First-principles data

Formula; Space group; System; Theory; Remark; Result
orthorhombic Zr3CAs; No. 63; substitutional phosphorus on the arsenic site, site fraction 1/6; HISS; -; electronic density of states near the Fermi level (within about 0.4 eV) 0.314 states/eV per atom
trigonal Ga6RhIr2; No. 164; -; OFR2; -; electronic density of states near the Fermi level (within about 0.4 eV) 0.422 states/eV per atom
wolframite-type gallium orthotantalate; -; substitutional silver on the gallium site, site fraction 1/4; DFT (LDA); doubtful: the moment doesn't fit the electron count, so bands are partly filled on this k-mesh; "total spin moment per cell 1.743 μB; largest on-site spin moment 0.643 μB"
monoclinic Be8PO7; No. 9; intermediate pair; DFT-r2SCAN; -; "total spin moment per cell 2 μB; largest on-site spin moment 0.324 μB"
monoclinic Sn3AlCa4; No. 15; substitutional scandium on the calcium site, site fraction 1/16; DFT-PBEsol; -; electronic density of states near the Fermi level (within about 0.4 eV) 0.360 states/eV per atom
tetragonal AlWMo2; No. 123; -; DFT-HSE06; -; cell volume per atom 15.3 Å^3/atom
monoclinic ordered Sc0.5Al0.5N; No. 6; -; OFR2; -; "theoretical maximum gap around the Fermi energy 3.232 eV; theoretical E_LUMO − E_HOMO 3.232 eV"
monoclinic Y8P3S4; No. 12; -; vdW-DF-cx; -; electronic density of states near the Fermi level (within about 0.4 eV) 0.367 states/eV per atom
eta-Ni3Ti (0001); No. 194; 6.2 Å thick film; DFT-r2SCAN; -; surface energy σ 2.41 J m⁻²
In2Ga2Al3Sb7; P1; Te substituting for Sb (site 3 of 7), 1 in 14; DFT-r2SCAN; -; "a-axis length 4.472 Å; cell length b 7.703 Å; unit-cell edge length c 13.32 Å; mean dopant-site bond length (CN = 4) 2.807 Å; change in average atomic volume 1.354 %"
chalcopyrite ZnSnAs2; I-42d; Ta substituting for Zn, 1 in 8; DFT-PBEsol; doubtful: the moment doesn't fit the electron count, so bands are partly filled on this k-mesh; theoretical E_LUMO − E_HOMO 0.000 eV
tetragonal W2VB2; No. 127; -; PBEsol+DMFT; -; "largest persistent d-electron local moment in the paramagnet 0.160 μB; maximum short-time (τ = 0) d-shell moment 1.734 μB"
rhombohedral AgK2Fr3Sb2; No. 166; substitutional tin on the antimony site, site fraction 1/8; BEEF-vdW; doubtful: it includes the strain energy of another functional's geometry; substitution energy 1.35 eV
monoclinic HgCd2S3; No. 8; substitutional selenium on the sulfur site (site 2 of 6), site fraction 1/18; DFT-HSE06; doubtful: it includes the strain energy of another functional's geometry; substitution energy 0.04 eV
monoclinic Sn2In5 (001); No. 12; 14.7 Å thick film; DFT-PBEsol; -; work function Φ 4.06 eV
Mg3La3PdIn2; P-62m; (10-10) surface, 6.6 Å film; DFT-r2SCAN; -; surface energy σ 1.02 J m⁻²
NbTe3; -; Ta substituting for Nb in a sheet, 1 in 8; MS-B86bl; -; electronic density of states near the Fermi level (within about 0.4 eV) 0.441 states/eV per atom
Zr6RuInSi; P-6; -; DFT-HSE06; -; bulk modulus 114 GPa
RhPtGe; F-43m; (110) surface, 6.1 Å film; DFT-HSE06; doubtful: it includes the strain energy of another functional's geometry; surface energy σ 1.71 J m⁻²
tetragonal Zr2HfC3 (110); No. 139; 9.3 Å thick film; r2SCAN+D3(BJ)+SOC; -; work function Φ 3.93 eV
Co2Fe3Mn2; -; thin film exposing the (110) face, thickness ≈ 11 Å, indices referred to the ordered cell, Pd substituted for the outermost Co; DFT-r2SCAN; -; "electronic density of states near the Fermi level (within about 0.2 eV) 0.524 states/eV per atom; DOS spin polarization near EF -43.23 %; largest on-site spin moment 3.877 μB"
tetragonal Cr2La2CSi2; No. 139; neutral lanthanum vacancy, pure-element reservoirs, 35-atom supercell; vdW-DF2; doubtful: it includes the strain energy of another functional's geometry; E_form 1.68 eV
monoclinic SnY4PTe2; No. 10; neutral yttrium-on-tin antisite defect, periodic cell with 32 atoms; DFT-PBEsol; -; electronic density of states near the Fermi level (within about 0.4 eV) 0.432 states/eV per atom
Pb3CdS4; Pm-3m; -; PET-MAD-S 1.6 (machine-learned potential); -; "VRH Poisson's ratio 0.290; polycrystalline longitudinal sound velocity 3.752 km/s; transverse sound velocity vt of the polycrystalline aggregate 2.041 km/s; Debye temperature ΘD from the average sound velocity 230.8 K"
orthorhombic AlZn2AgSe4; No. 42; -; DFT-PBEsol; -; hole conductivity effective mass (directional harmonic mean) 0.269 mₑ
tetragonal CuIrMg4; No. 123; -; DFT-HSE06; -; electronic density of states near the Fermi level (within about 0.4 eV) 0.235 states/eV per atom
rhombohedral nickel(II) stannate; No. 148; -; WC; -; cell volume per atom 11.2 Å^3/atom
hexagonal SnGaZr4C2; No. 187; neutral zirconium-on-gallium antisite defect, periodic cell with 32 atoms; DFT-PBEsol; -; electronic density of states near the Fermi level (within about 0.4 eV) 0.419 states/eV per atom
orthorhombic Al4PtNiRu2; No. 65; -; DFT-PBEsol; -; "electronic density of states near the Fermi level (within about 0.4 eV) 0.245 states/eV per atom; mixing energy relative to RuPtAl2 and RuNiAl2 in the P4/mmm structure -1.999 meV atom⁻¹"
triclinic Al11FeLa; No. 2; neutral lanthanum-on-aluminum antisite defect (next to 8 Al and 1 Fe), periodic cell with 26 atoms; HISS; -; electronic density of states near the Fermi level (within about 0.4 eV) 0.357 states/eV per atom
trigonal ordered PtS0.25Se1.75; No. 156; neutral interstitial hydrogen, pure-element reservoirs, 36-atom supercell; MACE-MPA-0 (machine-learned potential); doubtful: it includes the strain energy of another functional's geometry; E_form 0.55 eV
tetragonal CoCr2YC; No. 123; -; PBEsol+DMFT; -; theoretical electronic band gap 0.00 eV